DFT results

1. AgLiCl2 (space group R-3m), (10-10) face, d_slab = 8.6 Å: PBEsol VBM depth below vacuum 5.82 eV
2. InGa3Al2P6 (space group P1): PBE formation energy from the elements -0.46 eV per atom
3. molybdenum monocarbide (space group F-43m), (1 1 0) face, d_slab = 9.9 Å: PBEsol DOS near EF (about ±0.2 eV) 0.599 states/eV per atom
4. CdI2-type magnesium iodide, Se_I defect, 1 of 18 replaced: LAK total spin moment per cell 1 μ_B, largest atomic spin magnetic moment 0.490 μ_B
5. Ba3LaAs2 (space group Immm), (1 0 0) face, d_slab = 7.0 Å: PBEsol DOS near EF (about ±0.2 eV) 0.836 states/eV per atom
6. HgBa2CuO4 (space group P4/mmm), neutral O_i defect, 32-atom host supercell: PBEsol maximum host-atom displacement 0.208 Å
7. potassium tetrafluoroaurate (space group I4/mcm), neutral V_K defect, 24-atom supercell, referenced to the pure elements: PBE ΔEf 6.39 eV
8. wurtzite aluminum nitride (space group P6_3mc), (11-20) face, d_slab = 9.3 Å: PBE+D3 computed E_gap 2.98 eV; vs experimental value: bulk AlN (hexagonal, P63mc): band gap 6.3 eV
9. InPN2 (space group P3m1): LDA DOS near EF (about ±0.2 eV) 0.224 states/eV per atom, mean carrier speed at the Fermi energy 4.756 10⁵ m/s
10. Ir2B3 (space group C2/m), (100) surface, 5.2 Å film: PET-MAD-S 1.6 (machine-learned potential) surface energy γ 1.79 J/m²
11. Sr2TiRuO6 (space group I4/m): PBE (remark: doubtful: the cell and its end members may not have kept one structure) mixing enthalpy with respect to I4/mcm SrRuO3 and I4/mcm SrTiO3 -20.88 meV atom⁻¹
12. ZrSiC2 (space group P6_3mc), (11-20) face, d_slab = 8.2 Å: PBEsol VBM depth below vacuum 3.71 eV